Computed values

In4SnS8 (space group R3m) / r2SCAN+rVV10 / theoretical density 4.55 g cm⁻³ / decomposition energy (negative if stable) 17 meV atom⁻¹ / cohesive energy of the solid 3.67 eV atom⁻¹
SrCu9Zn2 (space group I41/amd) / r2SCAN / theoretical density 7.80 g cm⁻³ / decomposition energy (negative if stable) 29 meV atom⁻¹ / cohesive energy of the solid 3.37 eV atom⁻¹ / total density of states (TDOS) at E_F 0.32 per eV per atom
Ba₃Au₈ (space group C2/m) / r2SCAN / theoretical density 11.23 g cm⁻³ / decomposition energy (negative if stable) 19 meV atom⁻¹ / cohesive energy of the solid 3.72 eV atom⁻¹ / total density of states (TDOS) at E_F 0.29 per eV per atom
BeZnSi₂P₄ (space group I4̄2m) / r2SCAN / theoretical density 2.99 g cm⁻³ / decomposition energy (negative if stable) 29 meV atom⁻¹ / cohesive energy of the solid 3.92 eV atom⁻¹
Mg₂NbN₂ (space group P3̄m1) / r2SCAN+rVV10 / theoretical density 4.50 g cm⁻³ / decomposition energy (negative if stable) 164 meV atom⁻¹ / cohesive energy of the solid 4.95 eV atom⁻¹ / total density of states (TDOS) at E_F 0.40 per eV per atom
AgSb₃ (space group R3̄m) / r2SCAN+rVV10 / theoretical density 7.59 g cm⁻³ / decomposition energy (negative if stable) 110 meV atom⁻¹ / cohesive energy of the solid 2.78 eV atom⁻¹ / total density of states (TDOS) at E_F 0.48 per eV per atom
ordered LiSn₀.₅Ge₀.₅S₂ (space group I4̄2m) / r2SCAN / theoretical density 3.38 g cm⁻³ / decomposition energy (negative if stable) 35 meV atom⁻¹ / cohesive energy of the solid 3.61 eV atom⁻¹
CuBe₂GaTe₄ (space group I4̄) / r2SCAN / theoretical density 5.53 g cm⁻³ / decomposition energy (negative if stable) 14 meV atom⁻¹ / cohesive energy of the solid 3.32 eV atom⁻¹
AsTeS₃ (space group P2₁/m) / LDA / theoretical density 4.61 g cm⁻³ / decomposition energy (negative if stable) 68 meV atom⁻¹ / total density of states (TDOS) at E_F 0.22 per eV per atom
GeAs3Se6 (space group R3) / rev-vdW-DF2 / theoretical density 4.76 g cm⁻³ / decomposition energy (negative if stable) 94 meV atom⁻¹ / total density of states (TDOS) at E_F 0.41 per eV per atom
Sr₅Sn₂P₆ (space group Pbam) / r2SCAN+rVV10 / theoretical density 4.11 g cm⁻³ / decomposition energy (negative if stable) -5 meV atom⁻¹ / cohesive energy of the solid 3.96 eV atom⁻¹
Ba₂PtAl (space group R3m) / PBEsol / theoretical density 5.65 g cm⁻³ / decomposition energy (negative if stable) 45 meV atom⁻¹ / total density of states (TDOS) at E_F 1.12 per eV per atom
cesium hexachlororhenate(IV) (space group Fm3̄m) / r2SCAN+rVV10 / theoretical density 4.20 g cm⁻³ / decomposition energy (negative if stable) -134 meV atom⁻¹ / cohesive energy of the solid 3.65 eV atom⁻¹
TiGe₂O₆ (space group P4₂/mnm) / r2SCAN+U / theoretical density 5.50 g cm⁻³ / decomposition energy (negative if stable) 29 meV atom⁻¹
Ni₄Pt₇ (space group P1̄) / r2SCAN / theoretical density 17.36 g cm⁻³ / decomposition energy (negative if stable) 41 meV atom⁻¹ / cohesive energy of the solid 5.39 eV atom⁻¹ / total density of states (TDOS) at E_F 0.83 per eV per atom
Li₈TiO₆ (space group P6₃cm) / r2SCAN / theoretical density 2.34 g cm⁻³ / decomposition energy (negative if stable) 9 meV atom⁻¹ / cohesive energy of the solid 4.63 eV atom⁻¹
parkerite-type Ni₃Bi₂Se₂ / r2SCAN+rVV10 / theoretical density 9.33 g cm⁻³ / decomposition energy (negative if stable) -10 meV atom⁻¹ / cohesive energy of the solid 3.83 eV atom⁻¹ / total density of states (TDOS) at E_F 0.31 per eV per atom [experiment: density = 9.21 g/cm³ (Bi2Ni3S2 type (parkerite), single crystal, X-ray density, X-ray diffraction)]
Ta₅Si₃N (space group P6₃/mcm) / r2SCAN / theoretical density 12.96 g cm⁻³ / decomposition energy (negative if stable) 57 meV atom⁻¹ / cohesive energy of the solid 7.22 eV atom⁻¹ / total density of states (TDOS) at E_F 0.33 per eV per atom
PrNiAs (space group P63/mmc) / r2SCAN / theoretical density 7.60 g cm⁻³ / decomposition energy (negative if stable) 52 meV atom⁻¹ / total density of states (TDOS) at E_F 0.52 per eV per atom
Sc₅Zn₂Sb (space group I4/mcm) / r2SCAN / theoretical density 4.68 g cm⁻³ / decomposition energy (negative if stable) 15 meV atom⁻¹ / cohesive energy of the solid 3.74 eV atom⁻¹ / total density of states (TDOS) at E_F 0.70 per eV per atom
CoCu₃Al₆ (space group P3m1) / r2SCAN / theoretical density 4.82 g cm⁻³ / decomposition energy (negative if stable) -11 meV atom⁻¹ / cohesive energy of the solid 4.11 eV atom⁻¹ / total density of states (TDOS) at E_F 0.17 per eV per atom
BaV10O17 (space group C2/c) / r2SCAN+U / theoretical density 5.03 g cm⁻³ / decomposition energy (negative if stable) -3 meV atom⁻¹
CaPt₃Ge (space group P4mm) / r2SCAN / theoretical density 12.53 g cm⁻³ / decomposition energy (negative if stable) -17 meV atom⁻¹ / cohesive energy of the solid 5.44 eV atom⁻¹ / total density of states (TDOS) at E_F 0.23 per eV per atom
LaPt (space group Cmcm) / r2SCAN / theoretical density 10.96 g cm⁻³ / decomposition energy (negative if stable) -78 meV atom⁻¹ / cohesive energy of the solid 6.08 eV atom⁻¹ / total density of states (TDOS) at E_F 0.74 per eV per atom
Cr2Ru (space group Fd-3m) / r2SCAN / theoretical density 9.40 g cm⁻³ / decomposition energy (negative if stable) 218 meV atom⁻¹ / cohesive energy of the solid 4.21 eV atom⁻¹ / total density of states (TDOS) at E_F 0.77 per eV per atom
Cu₂BeSnS₄ (space group I4̄2m) / r2SCAN / theoretical density 4.34 g cm⁻³ / decomposition energy (negative if stable) 26 meV atom⁻¹ / cohesive energy of the solid 3.94 eV atom⁻¹
Cu₂HgO₄ (space group C2/m) / r2SCAN / theoretical density 6.48 g cm⁻³ / decomposition energy (negative if stable) 143 meV atom⁻¹ / cohesive energy of the solid 3.22 eV atom⁻¹
CaCu₂Au₄ (space group I4/mmm) / r2SCAN / theoretical density 12.85 g cm⁻³ / decomposition energy (negative if stable) 33 meV atom⁻¹ / cohesive energy of the solid 3.71 eV atom⁻¹ / total density of states (TDOS) at E_F 0.35 per eV per atom
magnesium metastannate (space group Pbca) / r2SCAN / theoretical density 4.92 g cm⁻³ / decomposition energy (negative if stable) 203 meV atom⁻¹ / cohesive energy of the solid 4.81 eV atom⁻¹
AlSiSe₃ (space group P3̄1m) / r2SCAN / theoretical density 4.05 g cm⁻³ / decomposition energy (negative if stable) 15 meV atom⁻¹ / cohesive energy of the solid 3.89 eV atom⁻¹
Cu2MgSiS4 (space group Pmn21) / r2SCAN+rVV10 / theoretical density 3.47 g cm⁻³ / decomposition energy (negative if stable) 8 meV atom⁻¹ / cohesive energy of the solid 4.24 eV atom⁻¹ [experiment: density = 3.392 g/cm³ (orthorhombic, from X-ray cell)]
NiZr2N2 (space group I4/mmm) / PBEsol / theoretical density 7.55 g cm⁻³ / decomposition energy (negative if stable) -4 meV atom⁻¹ / total density of states (TDOS) at E_F 0.42 per eV per atom